* Pd2PtIn3 (space group P-3m1, no. 164): HSE (remark: without LO-TO splitting) maximum zone-center phonon frequency (no LO-TO splitting) 155 cm-1
* Mg6TiO8 (space group Fm-3m, no. 225), [001] axis strained by +1.5%, remaining dimensions unchanged: rigid-ion Morse (force field) (remark: without LO-TO splitting) maximum zone-center phonon frequency (no LO-TO splitting) 772 cm-1
* Al2InP3 (space group P6322, no. 182), (10-10)-plane biaxial strain: -3.6%: GFN1-xTB (tight binding) (remark: without LO-TO splitting) maximum zone-center phonon frequency (no LO-TO splitting) 341 cm-1
* SrNiBr6 (space group R-3m, no. 166), lattice parameters set to RaNiBr6 values: r²SCAN (remark: without LO-TO splitting) maximum zone-center phonon frequency (no LO-TO splitting) 252 cm-1
* Zn2Al (space group Cmmm, no. 65): GGA-PBEsol (remark: without LO-TO splitting) maximum zone-center phonon frequency (no LO-TO splitting) 262 cm-1
* CdGaSn2 (space group P4/mmm, no. 123): GGA-PBEsol (remark: without LO-TO splitting) maximum zone-center phonon frequency (no LO-TO splitting) 127 cm-1
* Hf3TiO8 (space group C2/m), -0.8% biaxial strain in the (001) plane: GGA-PBEsol (remark: without LO-TO splitting) maximum zone-center phonon frequency (no LO-TO splitting) 797 cm-1
* MgHf2Au3 (space group P4/mmm, no. 123), 5 GPa: PET-OMat-S (machine-learned potential) (remark: without LO-TO splitting) maximum zone-center phonon frequency (no LO-TO splitting) 252 cm-1
* BiMoN3 (space group Pmc21, no. 26), lattice parameters set to YMoN3 values: GGA-PBEsol (remark: without LO-TO splitting) maximum zone-center phonon frequency (no LO-TO splitting) 915 cm-1
* Sn4SSe2Te (space group C2/m): r²SCAN (remark: without LO-TO splitting) maximum zone-center phonon frequency (no LO-TO splitting) 166 cm-1
* MgCd2HgSe4 (space group I-42m, no. 121), under biaxial strain of +2.4% in the (001) plane, other dimensions fixed: PET-MAD-S 1.6 (machine-learned potential) (remark: without LO-TO splitting) maximum zone-center phonon frequency (no LO-TO splitting) 259 cm-1
* Ga3Pt2 (space group P-3m1, no. 164): PET-MAD-S 1.6 (machine-learned potential) (remark: without LO-TO splitting) maximum zone-center phonon frequency (no LO-TO splitting) 213 cm-1
* MoCo2 (space group Immm, no. 71), under biaxial strain of +3% in the (001) plane, other dimensions fixed: GGA-PBEsol (remark: without LO-TO splitting) maximum zone-center phonon frequency (no LO-TO splitting) 219 cm-1
* ordered Cs2S0.5Se0.5 (space group P4/mmm, no. 123): GGA-PBEsol (remark: without LO-TO splitting) maximum zone-center phonon frequency (no LO-TO splitting) 152 cm-1
* HfCoP (space group P-6m2): HISS+SOC (remark: without LO-TO splitting) maximum zone-center phonon frequency (no LO-TO splitting) 434 cm-1
* Zr3N2 (space group R-3m, no. 166), 3 GPa: r²SCAN (remark: without LO-TO splitting) maximum zone-center phonon frequency (no LO-TO splitting) 494 cm-1
* CaRh2InSi (space group I4mm, no. 107), 5 GPa: PET-MAD-S 1.6 (machine-learned potential) (remark: without LO-TO splitting) maximum zone-center phonon frequency (no LO-TO splitting) 400 cm-1
* VTaNbC3 (space group P4mm, no. 99): GGA-PBEsol (remark: without LO-TO splitting) maximum zone-center phonon frequency (no LO-TO splitting) 733 cm-1
* Pb2ZnSSe2 (space group Imm2, no. 44): GGA-PBEsol (remark: without LO-TO splitting) maximum zone-center phonon frequency (no LO-TO splitting) 274 cm-1
* K2ZrRuO6 (space group Amm2, no. 38): GGA-PBEsol (remark: without LO-TO splitting) maximum zone-center phonon frequency (no LO-TO splitting) 804 cm-1
* CsRbKSb (space group F-43m, no. 216): r²SCAN (remark: without LO-TO splitting) maximum zone-center phonon frequency (no LO-TO splitting) 98 cm-1
* InGa3Al2N6 (space group Pmm2, no. 25): GGA-PBEsol (remark: without LO-TO splitting) maximum zone-center phonon frequency (no LO-TO splitting) 754 cm-1
* Zn3S2Te (space group R3m, no. 160): PET-OMAD-S (machine-learned potential) (remark: without LO-TO splitting) maximum zone-center phonon frequency (no LO-TO splitting) 329 cm-1
* Bi3AsS3Te3 (space group Pm, no. 6), lattice parameters set to Bi3SbS3Te3 values: rVV10 (remark: without LO-TO splitting) maximum zone-center phonon frequency (no LO-TO splitting) 210 cm-1
* Au2O3 (space group Fdd2, no. 43): r²SCAN (remark: without LO-TO splitting) maximum zone-center phonon frequency (no LO-TO splitting) 618 cm-1
* Hf2VIn (space group P4/mmm, no. 123): PET-OMat-S (machine-learned potential) (remark: without LO-TO splitting) maximum zone-center phonon frequency (no LO-TO splitting) 188 cm-1
* Ba5Ta4O15 (space group P-3m1), +0.8% uniaxial strain along [1-100]: r²SCAN (remark: without LO-TO splitting) maximum zone-center phonon frequency (no LO-TO splitting) 861 cm-1
* hcp Ru (space group P63/mmc, no. 194), [1-100] axis strained uniaxially by -2%: HSE (remark: without LO-TO splitting) maximum zone-center phonon frequency (no LO-TO splitting) 263 cm-1
* Sc2S (space group P-3m1), +2.4% uniaxial strain along [1-100]: HSE (remark: without LO-TO splitting) maximum zone-center phonon frequency (no LO-TO splitting) 335 cm-1
* RuRh4Ti5 (space group P4/mmm, no. 123): r²SCAN (remark: without LO-TO splitting) maximum zone-center phonon frequency (no LO-TO splitting) 299 cm-1
* AlGa3S4F4 (space group P3m1): PET-MAD-S 1.6+D3(BJ) (machine-learned potential) (remark: without LO-TO splitting) maximum zone-center phonon frequency (no LO-TO splitting) 820 cm-1
* Rb2NaMgF6 (space group Fm-3m, no. 225): r²SCAN (remark: without LO-TO splitting) maximum zone-center phonon frequency (no LO-TO splitting) 447 cm-1